Simulation summary

scheelite-type MoBaO4 (001) (I4_1/a), 6.3 Å thick by GGA-PBEsol -> ionization potential 6.75 eV
14H-PbI2 (P3m1), free-standing 2D crystal, 4-layer-thick film by HISS -> ionization potential 6.97 eV
CaSr2I6, point defect V_I⁰ (next to 3 Sr) in a sheet, 45 atoms per supercell by r²SCAN (remark: doubtful) -> ionization potential 4.11 eV
pyrite-type GeN2 (001), 11.7 Å thick by N12 -> ionization potential 4.80 eV
Bi2Sr2O2Te3 (010) (C2/m), 8.5 Å thick by r2SCAN+D4 -> ionization potential 4.41 eV
AgCdGaTe3 (Cm), (010) surface, 6.7 Å film by rMS-RPBEl -> ionization potential 5.04 eV
ordered Cs0.4Li0.6I (010) (C2/m), 4.7 Å thick by HSE -> ionization potential 6.83 eV
Sr2NF, film with its surfaces parallel to the (001) planes, about 13 Å thick, with chlorine in place of the outermost fluorine by r²SCAN -> ionization potential 3.28 eV
BaYAgSe3 (Cmcm), (110) surface, 4.0 Å film by DFT-LDA -> ionization potential 4.69 eV
Au2RbPSe4 (010) (I222), 4.0 Å thick by HSE -> ionization potential 5.81 eV
CoTeMoO6, point defect V_O⁰ (1-fold site) in a sheet, 36 atoms per supercell by r2SCAN+rVV10 (remark: not the ground state; doubtful) -> ionization potential 5.54 eV
Hg4ZnS5 (I-4m2), (100) surface, 4.1 Å film by DFT-LDA -> ionization potential 5.71 eV
AlInBP3 (100) (Pmn2_1), 11.1 Å thick by GGA-PBEsol -> ionization potential 5.31 eV
Ba2Si3O8 (P21/c), (100) surface, 12.4 Å film by r2SCAN+D4 -> ionization potential 5.63 eV
PtSnMoS6 (P312), sheet, 3 layers by HLE17 (remark: doubtful: the cells may differ in a second way, such as a distortion that only some of them made, so their differences needn't come from the stated change) -> ionization potential 7.26 eV
Au2BaSiSe4 (001) (I222), 12.4 Å thick by r2SCAN+rVV10 -> ionization potential 5.42 eV
Na2CsH2F (010) (Immm), 9.2 Å thick by HISS+SOC -> ionization potential 4.87 eV
ordered Ge0.5Si0.5O2 (010) (Cmmm), 9.2 Å thick by DFT-LDA -> ionization potential 7.80 eV
ZrSHBr, sheet by HSE (remark: doubtful) -> ionization potential 7.31 eV
InGaBi2 (I-42d), (110) surface, 4.6 Å film by r2SCAN+rVV10 -> ionization potential 4.58 eV
YbAl2Si2 (P-3m1), (11-20) surface, 8.3 Å film by MS-PBEl (remark: 4f levels left out) -> ionization potential 3.87 eV
FeWO4Cl (P4/nmm), sheet, 2 layers by HISS (remark: not the ground state) -> ionization potential 9.74 eV
ordered BiOCl0.5Br0.5, free-standing 2D crystal, with -2% equibiaxial strain applied in the sheet plane by WC (remark: doubtful) -> ionization potential 7.14 eV
Hg2MgTe3 (010) (Imm2), 13.8 Å thick by r²SCAN -> ionization potential 5.54 eV